Q: What does HSE12s give for trigonal As1 Ga1 N3 Sb3 in P3m1, trigonal (remark: doubtful: the cell is unstable against strain in DFT)?
A: The elastic constant C11 is 45.80 GPa, the elastic constant C12 is 11.22 GPa, the elastic constant C13 is 8.83 GPa, the elastic constant C33 is 11.82 GPa and the elastic constant C44 is -4.55 GPa.

Q: What does MACE-MPA-0 (machine-learned potential) give for cubic In1 Rh2 Ru1 in Fm-3m, cubic (remark: doubtful: the cell is unstable against strain in DFT)?
A: The elastic constant C11 is 140.6 GPa, the elastic constant C12 is 233.2 GPa and the elastic constant C44 is 99.71 GPa.

Task: estimate the PBEsol result for rhombohedral Ba1 Bi1 O6 Sr1 V1 in R3, rhombohedral (remark: doubtful: the cell is unstable against strain in DFT).
Answer: elastic constant C11 157.0 GPa, elastic constant C12 81.00 GPa, elastic constant C13 44.42 GPa, elastic constant C33 98.29 GPa and elastic constant C44 -0.31 GPa

Q: What does PBEsol give for cubic Ca1 In3 in Fm-3m, cubic?
A: The elastic constant C11 is 34.09 GPa, the elastic constant C12 is 42.24 GPa and the elastic constant C44 is 10.94 GPa.

Q: What does PBEsol give for tetragonal Ag1 O1 Rb5 S1 Te1 in P4mm, tetragonal?
A: The elastic constant C11 is 27.37 GPa, the elastic constant C12 is 5.96 GPa, the elastic constant C13 is 12.58 GPa, the elastic constant C33 is 33.40 GPa and the elastic constant C44 is -0.06 GPa.

Q: What does LDA give for rhombohedral Ag3 Li1 S2 in R-3m, rhombohedral (remark: doubtful: it relaxed to a cell whose proportions differ from the given one's by over 8%)?
A: The elastic constant C11 is 39.25 GPa, the elastic constant C12 is 21.00 GPa, the elastic constant C13 is 35.48 GPa, the elastic constant C33 is 82.95 GPa and the elastic constant C44 is 7.41 GPa.

Q: What does PET-OMAD-S (machine-learned potential) give for rhombohedral Au1 Ga1 Zn2 in R3m, rhombohedral?
A: The elastic constant C11 is 107.4 GPa, the elastic constant C12 is 100.5 GPa, the elastic constant C13 is 58.77 GPa, the elastic constant C33 is 107.7 GPa and the elastic constant C44 is 5.94 GPa.

Task: estimate the SevenNet-l3i5+D3(BJ) (machine-learned potential) result for hexagonal Ac1 H1 Na1 Sb1 in P-6m2, hexagonal.
Answer: elastic constant C11 85.83 GPa, elastic constant C12 46.99 GPa, elastic constant C13 36.16 GPa, elastic constant C33 102.1 GPa and elastic constant C44 28.84 GPa

Q: What does PBEsol give for In2AlNSb2 in I-4m2 (remark: doubtful: the cell is unstable against strain in DFT)?
A: The elastic constant C11 is 58.22 GPa, the elastic constant C12 is 77.75 GPa, the elastic constant C13 is 55.74 GPa, the elastic constant C33 is 71.66 GPa and the elastic constant C44 is 22.58 GPa.

Task: estimate the PET-OMAD-S (machine-learned potential) result for hexagonal Ir1 La1 Zn1 in P-6m2, hexagonal.
Answer: elastic constant C11 126.1 GPa, elastic constant C12 147.8 GPa, elastic constant C13 68.47 GPa, elastic constant C33 91.09 GPa and elastic constant C44 15.30 GPa